Simulation summary

[DFT-PBEsol] IrCuAl2 (P3m1, trigonal): crystallographic density Dx = 9.127 g cm⁻³, mean nearest-neighbor separation = 2.515 Å, lattice constant a = 2.811 Å, c = 8.232 Å, mean Ir-site bond distance (CN = 12) = 2.699 Å
[DFT-PBE] Ni3Sn3Sb (Cm, monoclinic), (100) biaxial strain, ε = +1.5%: atomic volume = 18.7 A^3/atom